Calculated properties

We ran rev-vdW-DF2//r²SCAN+rVV10 on β-Si$_3$N$_4$(10$\bar{1}$0) after adsorption of 1.5 hydrogen atoms per nm² on the clean surface (1.32 nm^2 surface supercell) and found that its shift of the vacuum level from the unmodified surface, relative to the potential deep in the slab is -0.32 eV.